Q: What does HSE06 give for Ga3W(NO2)4(NO3)16 (P1, triclinic)?
A: The computed band gap Eg is 1.8 eV.

Q: What does HSE06 give for La8Ga7AlO24 (P-1)?
A: The computed band gap Eg is 5.7 eV.

Task: estimate the HSE06 result for Li7NbO6 (P1).
Answer: computed band gap Eg 5.4 eV

Task: estimate the PBE0 result for yttrium zirconium oxide (Y2ZrO5) (Pnma, orthorhombic).
Answer: computed band gap Eg 5.5 eV

Q: What does r²SCANh give for Tl4Au6Se5 (P-62c)?
A: The computed band gap Eg is 1.8 eV.

Task: estimate the HSE06 result for thallium thorium telluride (Tl4ThTe4) (C2/m, monoclinic).
Answer: computed band gap Eg 1.8 eV

Task: estimate the HSEsol result for Zn8Ge8Sb15As (C2, monoclinic).
Answer: computed band gap Eg 0.6 eV

Q: What does HSE06 give for lithium bismuth oxide (Li5BiO5) (C2/m, monoclinic)?
A: The computed band gap Eg is 3.0 eV.

Task: estimate the r²SCAN result for SrMg2Au4 intermetallic (I4/mmm, tetragonal).
Answer: computed band gap Eg 0.0 eV

Task: estimate the HSE06 result for orthorhombic BiSbSe3.
Answer: computed band gap Eg 1.4 eV

Q: What does r²SCAN+U give for zircon-type neodymium chromate(V) (remark: 4f levels left out)?
A: The computed band gap Eg is 0.5 eV.

Q: What does HSE06 give for Zn2SnGeN4 (Pmn21)?
A: The computed band gap Eg is 1.9 eV.